{"compound": "potassium tantalum nitride (KTaN2)", "space_group": "Pbca, no. 61", "method": "r²SCAN", "E_f [eV/atom]": -1.1}
{"compound": "hafnium tantalum tin boride (HfTaSnB3)", "space_group": "Cmcm, no. 63", "method": "r²SCAN", "E_f [eV/atom]": -0.6}
{"compound": "MgNiO3", "space_group": "R-3", "method": "r2SCAN+rVV10", "E_f [eV/atom]": -1.8}
{"compound": "mercury scandium tin sulfide (HgSc2SnS6)", "space_group": "I4_1/amd, no. 141", "method": "r2SCAN+rVV10", "E_f [eV/atom]": -1.3}
{"compound": "Lu4HfGe3O14", "space_group": "R-3m, no. 166", "method": "r²SCAN", "E_f [eV/atom]": -3.1}
{"compound": "GaAl3P4", "space_group": "P63mc", "method": "HSE06", "E_f [eV/atom]": -0.7}
{"compound": "rubidium yttrium hafnium oxide (RbYHf2O6)", "space_group": "P2_1/c, no. 14", "method": "r²SCAN", "E_f [eV/atom]": -3.5}
{"compound": "potassium barium hafnium nitride (KBa7Hf8N16)", "space_group": "Amm2, no. 38", "method": "r²SCAN", "E_f [eV/atom]": -1.5}
{"compound": "titanium hydride (Ti3H)", "space_group": "P-3m1, no. 164", "method": "r²SCAN", "E_f [eV/atom]": -0.1}
{"compound": "Sm-Ru-Sn compound Sm2Ru2Sn", "space_group": "C2/c, no. 15", "method": "r²SCAN", "E_f [eV/atom]": -0.5}
{"compound": "rubidium aluminum titanium oxide (Rb3Al3TiO8)", "space_group": "Pnma, no. 62", "method": "r2SCAN+rVV10", "E_f [eV/atom]": -3.0}
{"compound": "LuAlTeS2", "space_group": "R-3m", "method": "HSE06+D3", "E_f [eV/atom]": -1.5}